Calculated properties

Compound & Space group & Method & Result \\
\hline
NbVSSe$_{3}$ & P3m1, trigonal & LDA (VWN) & theoretical bandgap 0.00 eV \\
OsCl$_{4}$ (osmium tetrachloride) & Cmmm, orthorhombic & r²SCAN+rVV10 & net magnetic moment μ 0.00 μB per atom \\
Ba$_{5}$Bi$_{2}$OSe & P4/mmm, tetragonal & DFT-PBEsol & direction-averaged hole mass m$_{h}$ (harmonic mean) 0.171 m_e \\
Sr2TiSnO6 & Fm-3m & DFT (r2SCAN) & theoretical direct band gap 3.588 eV \\